Compound  Symmetry  Case  Functional  Remark  Result
amorphous TiO2 with 4.1×10¹⁴ OH/cm²  -  reaction C6H6N* + H* → aniline at a full inhibitor layer of aniline (bound by aniline + OH* → C6H6N* + H2O; 2.7 per nm²), simulation cell cross-section 1.46 nm²  transition-state theory on r2SCAN+rVV10  this method missed its lab check on layers' densities and losses; one patch of a glass that a learned potential made  Ea(forward, 250 °C) in the Arrhenius rate law 0.46 eV; common logarithm of the preexponential factor (in s⁻¹) of the forward rate constant at 250 °C 12.7; log10(kf/s⁻¹) at 250 °C 8.2; log10 kr (reverse reaction, kr in s⁻¹) at 250 °C 5.9; Arrhenius activation energy for desorption of the gaseous product at 250 °C 1.29 eV; log10 of the pre-exponential factor for product desorption in s⁻¹ at 250 °C 18.1
bare (0001) face of ruthenium  -  tricarbonyl(2,3-dimethylbutadiene)ruthenium adsorbed on a full inhibitor layer of butylphosphonic acid (bound by BuPO3H2 → PC4H10O3* + ½ H2; 5.7 per nm²), 10 Pa gas pressure, 1.57 nm² cell  transition-state theory on r2SCAN+rVV10  not checked against measurements; the reference layer relaxed to a lower form; with estimated vibrations  log10 of the fractional coverage of physisorbed or chemisorbed intact molecules in equilibrium with the gas at 250 °C, not counting reactions -9.6
bixbyite diindium trioxide  #206  Cr_In, C2-symmetric In site, charge +1, 2 unpaired electrons, no free-carrier scattering, 1e20 defects/cm³  HSE06 (partly with r2SCAN force constants) + T-matrix and Boltzmann transport  the same calculation in r2SCAN missed its lab check on dopants that give free carriers; leaves out scattering by the defect's spin or reorientation  LTC at 300 K with the defect modelled solely by its mass difference ΔM 12.5 W m-1 K-1
non-crystalline InGaZnO4 formed by cooling at 270 kelvin per picosecond  -  O atom (bonded to 2 Ga and 1 Zn; 3.40 Å from the defect) at interstitial H (charge -1; as H on metal; nearest metals Ga at 1.6 Å, Zn at 2.5 Å, Zn at 2.8 Å, Ga at 3.1 Å and Ga at 3.2 Å)  HSE06 on r2SCAN geometries  such values missed their lab check; a learned potential made the glass; usually not the lowest form at this charge  C_Q (e²qQ/h) of ¹⁷O 6.19 MHz
PdCl2 (bulk)  Pnnm  etch reaction PdCl2(s) + TMEDA(g) → PdCl2(TMEDA)(g) (TMEDA = tetramethylethylenediamine)  rev-vdW-DF2//r2SCAN+rVV10  only r2SCAN+rVV10 has a lab check's verdict  ΔE_rxn per atom removed (overall reaction) -0.50 eV
tetragonal (P42/nmc) Hf0.25Zr0.75O2 with uncompensated O vacancies on 6.25% of the O sites  -  σ = 0, single SQS configuration, Zr24Hf8O60  PBEsol  the same calculation in r2SCAN+rVV10 missed its lab check  average low-frequency dielectric constant at constant strain 56.8; ε_min^S (static, smallest principal value) 20.9; intermediate principal static dielectric constant (strain-clamped) 72.5; largest principal static dielectric constant at fixed strain 77.0
an isolated pair of neutral Sn atoms  -  lowest electronic state found, relative to the separate atoms  scalar-relativistic ωB97M-V  not checked against measurements  interaction potential at an internuclear distance of 2.4 Å -1.578 eV
free-standing ZrO2 slab (parent phase: polar orthorhombic Pca21, orientation: (100), cation layers: 6)  -  polar axis [001], bare (1×2) slab, 2 Gd on Zr sites and 1 oxygen vacancy per 51 Å², dopants in the 2nd cation layer  PBEsol on r2SCAN+rVV10 geometries  not checked against measurements; the doped film is only metastable  dopant solution energy (bixbyite Gd2O3 consumed, monoclinic ZrO2 formed) 0.414 eV per Gd; vacuum-level offset of the doped film minus that of the undoped film (dopant-side face relative to the opposite face) -0.37 eV
elemental silicon (Si)  #227  (111) cleavage with Ga replacing Si atoms at the fracture plane, 1.95 Ga atoms/nm² (1 per 4 primitive surface cells), charge-neutral supercell, cleaved between atomic layers 2.36 Å apart  r2SCAN  on a k-mesh that may miss the band edges  computed Eg (rigid opening δ = 2.2 Å) 0.00 eV
an extra Zn atom in organosilicate glass (SiCOH) with one methyl group to each Si  -  mean over cells' lowest sites  DD-PBE0 on r2SCAN geometries  not checked against measurements; the glass is a bond-switching model  (2+/0) CTL above the VBM 4.15 eV
gas-phase reaction AlH2(iBu) → AlH + isobutane  -  -  ωB97M-V//PBE0-D3(BJ)  not checked against measurements  reaction enthalpy at 298 K 102.1 kJ mol⁻¹; Gibbs free energy of reaction at 298 K and 1 bar 65 kJ mol⁻¹; Gibbs free energy of reaction at 500 K and 1 bar 39 kJ mol⁻¹; Gibbs free energy of reaction at 700 K and 1 bar 14 kJ mol⁻¹
gallium mononitride (GaN)  -  Ir_Ga, net spin moment: 1 μB for charge +1, 2 μB for charge 0  r2SCAN  from an extrapolated curve; such barriers missed their lab check, and real ones can be far lower  classical hole capture barrier at charge 0 from the configuration coordinate diagram 0.43 eV
CaGaGe  #194  structure optimized with r2SCAN  LAK + Boltzmann transport with a constant relaxation time  the same calculation in r2SCAN missed its lab check on Hall coefficients for a constant mean free path; the mean Hall coefficient's sign depends on the scattering that is assumed; so anisotropic that a polycrystal's value can lie far from the mean  295 K ordinary Hall coeff. (low field, B along a, − for electrons, + for holes) 3.48 ×10⁻¹⁰ m³/C; normal Hall coefficient at 295 K in a weak magnetic field parallel to c (negative for n-type conduction) 23.7 ×10⁻¹⁰ m³/C; ordinary RH at 295 K (low-field limit, directional average, negative if electron-like) 10.2 ×10⁻¹⁰ m³/C
gas-phase reaction Al(CH3CH(CH3)O)(CH3)2 + cyclo[OSiH2OSiH2OSiH2] → Al(OSiH2OSiH2OSiH2CH3)(CH3CH(CH3)O)(CH3)  -  second reactant: a molecular model of a siloxane ring of three Si; surface modeled: silica  transition-state theory with Eckart tunneling on ωB97M-V//ωB97X-D3(BJ)  not checked against measurements  log10 per-collision reaction probability (HPL, 100 °C) -11.6; log10 per-collision reaction probability (HPL, 200 °C) -10.7; log10 per-collision reaction probability (HPL, 300 °C) -10.1; log10 per-collision reaction probability (HPL, 400 °C) -9.6
InAl7N8  Cm  Ru on Al's site, an ordered alloy, on the 4b site with 4 N neighbours at a mean 1.90 Å, with chemical potentials relative to the elements of -0.97 eV for Ru and -3.06 eV for Al  r2SCAN with HSE06 band edges  an unsure finite-size correction; not checked against measurements  E_form at the VBM (q = +3) 0.45 eV; E_form at the VBM (q = -3) 17.26 eV
gas-phase electron-impact dissociative ionization e + VCl3(NCO) → VCl2(NCO)⁺ + Cl + 2e  -  -  ωB97M-V//ωB97X-D3(BJ)  not checked against measurements  thermodynamic energy threshold E_thr at 0 K 12.09 eV
Mn:ZrO2 in the antipolar Pbca phase, 9.38 cation% Mn, with compensating V_O on 4.69% of O sites  -  σ = 0, single SQS configuration, Zr29Mn3O61  PBEsol  not checked against measurements  computed E_gap (counting any defect levels) 1.19 eV
otherwise hydrogen-covered silicon (110) surface  -  reaction Ge2H6(g) → GeH3* + GeH3* (dissociative adsorption; GeH3 goes to the Si atom and GeH3 to the Ge atom) at two bonded surface atoms (bare Si and bare Ge), periodic surface cell, 1.25 nm²  transition-state theory on HSE06-D3(BJ)//r2SCAN+rVV10 with a CCSD(T) cluster correction  r2SCAN+rVV10 missed its lab check on barriers  log10 of the rate coefficient in s⁻¹ for crossing the barrier out of the adsorbed state at 800 °C 9.5; log10 of the rate coefficient in s⁻¹ for crossing the barrier out of the adsorbed state at 1000 °C 9.9
Si-Ge bond oxidation in an aqueous medium with H2O2 as the oxidizing agent (SiGe represented by a SiH2F-GeH3 cluster)  -  extra explicit H2O: 3, etchant: 1 mol/L, reaction type: multistep oxidation  ωB97M-V/SMD//B3LYP-D4  this method missed its lab check; the change with temperature is unreliable; ωB97M-V's barriers for Ge and SiGe are far above those from measured etch rates  overall free-energy barrier ΔG‡ (80 °C, largest climb from the reactants or any earlier minimum) 96.3 kJ mol⁻¹; log10 of the per-bond transition state theory rate in s⁻¹ at 80 °C in 1 M etchant -1.4
CoSi  P213  free-standing 0.66 nm thick (100) film, 12 atomic layers, both faces Co/Si-terminated and cut 1.32 Å above the next Co/Si layer, 300 K, current along the less conductive in-plane <100> axis  RPBE on rescaled r2SCAN geometries  not checked against measurements; functionals differ widely on its moments  ballistic Landauer conductance per unit width at μ − EF = -0.2 eV 3.78 G₀/nm; ballistic Landauer conductance per unit width at μ − EF = -0.1 eV 4.14 G₀/nm; ballistic Landauer conductance per unit width at μ − EF = +0.1 eV 2.86 G₀/nm; ballistic Landauer conductance per unit width at μ − EF = +0.2 eV 3.19 G₀/nm
HCl adsorbed on the clean Ta(110) surface  -  coverage 0.81 per nm², reacted: split into Cl (on Ta) and H (on Ta), 1 Cl-H bond opened  rev-vdW-DF2  the same calculation in r2SCAN+rVV10 missed its lab check; other products may be lower  adsorption energy of the reacted state relative to the gas-phase molecule (negative if exothermic) -3.48 eV
Gd:ZrO2 in the antipolar Pbca phase, 6.25 cation% Gd, with compensating V_O on 1.56% of O sites  -  coherent with the (001) plane of the polar phase at -2% biaxial strain, in its own most stable orientation, one SQS supercell (Zr30Gd2O63)  HSE06 on r2SCAN+rVV10 geometries  not checked against measurements; 4f levels left out  energy of the highest filled state with respect to the polar Pca2_1 film's, with the anions as the alignment reference -0.16 eV; CBO with respect to the polar Pca21 film, aligned at the anions -0.34 eV
the (332)[1-10] symmetric tilt grain boundary in β-Sn  -  -  r2SCAN  not checked against measurements; r2SCAN puts another bulk phase lower  ideal work of separation referenced to relaxed pristine surfaces 0.92 J/m2
gaseous RuOBr2  -  name: dibromooxoruthenium  PBE0-D3(BJ)//ωB97X-D3(BJ)  not checked against measurements  negative-ion vertical detachment energy 3.15 eV